1. wurtzite-structure AlN containing 8.33 at.% magnesium and 8.33 at.% silicon relative to total cations, (0001) film, +3% biaxial strain, one Al$_{40}$Mg$_{4}$Si$_{4}$N$_{48}$ SQS, lowest-barrier unconstrained switching path found, 48 f.u.: r²SCAN+rVV10 (remark: not checked against measurements) ferroelectric switching barrier 72.6 meV per formula unit
2. Pca2₁ HfO$_{2}$ with 6.25% Sc on cation sites, compensated by vacancies on 1.56% of O sites, (111)-oriented film at 0% epitaxial strain, biaxial, one Hf$_{30}$Sc$_{2}$O$_{63}$ special quasirandom structure, uniform switching through the Pbcm phase, oxygen ions passing through the cation planes: DFT (LDA) (remark: not checked against measurements) ferroelectric switching barrier 167.5 meV per formula unit, E$_{reversed}$ − E$_{initial}$ (dopants fixed in place) 1.7 meV per formula unit, switched charge density along c divided by two (P$_{s}$) 67.0 μC/cm²
3. Pca2₁ HfO$_{2}$ with 12.5% Ho on cation sites, compensated by vacancies on 3.12% of O sites, fully relaxed, one Hf$_{28}$Ho$_{4}$O$_{62}$ SQS, lowest unconstrained polarization switching pathway found for 32 f.u.: DFT-r2SCAN (remark: not checked against measurements; its saddle is one of uniform reversal) ferroelectric switching barrier 37.0 meV per formula unit
4. polar orthorhombic (Pca21) Hf0.25Zr0.75O2 with La on 12.5% of the cation sites and compensating vacancies on 3.12% of the O sites, stress-free, one quasi-random Zr21Hf7La4O62 cell, uniform polarization reversal with oxygen crossing the cation planes, through Pbcm: HSE06 on r²SCAN+rVV10 geometries (remark: not checked against measurements; the polar phase is strongly distorted; includes an atom's hop to another site) ferroelectric switching barrier 197.8 meV per formula unit
5. wurtzite-structure AlN containing 12.5 at.% strontium and 12.5 at.% zirconium relative to total cations, fully relaxed, one Al$_{36}$Sr$_{6}$Zr$_{6}$N$_{48}$ SQS, lowest unconstrained polarization switching pathway found for 48 f.u.: DFT-r2SCAN (remark: not checked against measurements) ferroelectric switching barrier 37.4 meV per formula unit
6. polar Pca2₁ phase of Hf$_{0.5}$Zr$_{0.5}$O$_{2}$ with 12.5 cat.% Ce, (001)-oriented film at 0% epitaxial strain, biaxial, one Hf$_{14}$Zr$_{14}$Ce$_{4}$O$_{64}$ special quasirandom structure, uniform switching through the Pbcm phase, oxygen ions passing through the cation planes: HSE06 on r²SCAN+rVV10 geometries (remark: not checked against measurements) ferroelectric switching barrier 179.3 meV per formula unit
7. La,Sc-codoped polar orthorhombic (Pca2_1) ZrO$_{2}$ with La on 6.25% and Sc on 6.25% of the cation sites and compensating vacancies on 3.12% of the O sites, fully relaxed, one Zr$_{28}$La$_{2}$Sc$_{2}$O$_{62}$ SQS, lowest unconstrained polarization switching pathway found for 32 f.u.: DFT-r2SCAN (remark: not checked against measurements; a more distorted form of the stress-free polar phase is lower; the saddle is unconfirmed) ferroelectric switching barrier 11.0 meV per formula unit
8. HfO$_{2}$:(Al,Mo) in the polar Pca2₁ phase, on 6.25% and 3.12% of cation sites respectively, fully relaxed, one Hf$_{29}$Al$_{2}$MoO$_{64}$ SQS, lowest unconstrained polarization switching pathway found for 32 f.u.: r²SCAN+rVV10 (remark: not checked against measurements; the saddle is unconfirmed) ferroelectric switching barrier 36.1 meV per formula unit
9. wurtzite-structure AlN containing 16.7 at.% magnesium and 16.7 at.% titanium relative to total cations, (0001) film, -2% biaxial strain, one Al$_{32}$Mg$_{8}$Ti$_{8}$N$_{48}$ SQS, lowest-barrier unconstrained switching path found, 48 f.u.: DFT-PBEsol (remark: not checked against measurements) ferroelectric switching barrier 77.5 meV per formula unit
10. Pca2₁ HfO$_{2}$ with 3.12% Be on cation sites, compensated by vacancies on 1.56% of O sites, (111) thin film, in-plane biaxial strain +2%, one Hf$_{31}$BeO$_{63}$ quasirandom supercell, homogeneous ferroelectric switching with the path passing through the tetragonal polymorph: r²SCAN+rVV10 (remark: not checked against measurements; the tetragonal structure is distorted) ferroelectric switching barrier 53.3 meV per formula unit, E$_{reversed}$ − E$_{initial}$ (dopants fixed in place) 14.5 meV per formula unit, switched charge density along c divided by two (P$_{s}$) 43.9 μC/cm², projection of the spontaneous electric polarisation onto the film normal 25.1 μC/cm²
11. Pca2₁ HfO$_{2}$ with 12.5% Sc on cation sites, compensated by vacancies on 3.12% of O sites, (111) film, -2% biaxial strain, Hf$_{28}$Sc$_{4}$O$_{62}$ SQS cell, homogeneous polarization switching with polar and spacer layers interchanged: DFT-r2SCAN (remark: not checked against measurements) ferroelectric switching barrier 72.7 meV per formula unit, E$_{reversed}$ − E$_{initial}$ (dopants fixed in place) 43.2 meV per formula unit, switched charge density along c divided by two (P$_{s}$) 49.5 μC/cm²
12. Pca2₁ Hf$_{0.5}$Zr$_{0.5}$O$_{2}$ with 3.12% Sr on cation sites, compensated by vacancies on 1.56% of O sites, (111) thin film, in-plane biaxial strain 0%, one Zr$_{16}$Hf$_{15}$SrO$_{63}$ quasirandom supercell, homogeneous ferroelectric switching with the path passing through the tetragonal polymorph: HSE06 on r²SCAN+rVV10 geometries (remark: not checked against measurements) ferroelectric switching barrier 53.5 meV per formula unit
13. polar Pca2₁ phase of HfO$_{2}$ with 6.25 cat.% Ti, (001) film, +1% biaxial strain, Hf$_{30}$Ti$_{2}$O$_{64}$ SQS cell, homogeneous polarization switching with polar and spacer layers interchanged: DFT (LDA) (remark: not checked against measurements) ferroelectric switching barrier 41.2 meV per formula unit, E$_{reversed}$ − E$_{initial}$ (dopants fixed in place) 0.0 meV per formula unit, switched charge density along c divided by two (P$_{s}$) 54.0 μC/cm²
14. polar orthorhombic (Pca21) HfO2 with Al on 3.12% of the cation sites and H on 1.56% of the anion sites, stress-free, one quasi-random Hf31AlO63H cell, lowest unconstrained path found for polarization reversal in 32 formula units: r²SCAN+rVV10 (remark: not checked against measurements) ferroelectric switching barrier 67.6 meV per formula unit
15. ZrO$_{2}$:(Y,W) in the polar Pca2₁ phase, on 6.25% and 3.12% of cation sites respectively, zero stress, one Zr$_{29}$Y$_{2}$WO$_{64}$ SQS supercell, coherent switching, oxygen moving across the cation planes, Pbcm pathway: DFT-r2SCAN (remark: not checked against measurements) ferroelectric switching barrier 141.6 meV per formula unit, E$_{reversed}$ − E$_{initial}$ (dopants fixed in place) 0.8 meV per formula unit, switched charge density along c divided by two (P$_{s}$) 68.5 μC/cm²
16. polar Pca2₁ phase of Hf$_{0.5}$Zr$_{0.5}$O$_{2}$ with 6.25 cat.% Sn, (111)-oriented film at +2% epitaxial strain, biaxial, one Hf$_{15}$Zr$_{15}$Sn$_{2}$O$_{64}$ special quasirandom structure, uniform switching through the Pbcm phase, oxygen ions passing through the cation planes: DFT-r2SCAN (remark: not checked against measurements) ferroelectric switching barrier 186.6 meV per formula unit, E$_{reversed}$ − E$_{initial}$ (dopants fixed in place) 5.4 meV per formula unit, switched charge density along c divided by two (P$_{s}$) 76.7 μC/cm²